| crystal | symmetry | system | theory | result |
|---|---|---|---|---|
| Si₂CN₄(100) surface | Aea2 | film thickness 13.8 Å | PBE0@PBE | VBM depth below vacuum 7.84 eV |
| molybdenum(IV) telluride | - | 2D sheet | PBEsol | a-axis lattice constant 3.483 Å; distance between the outermost atomic planes 3.605 Å |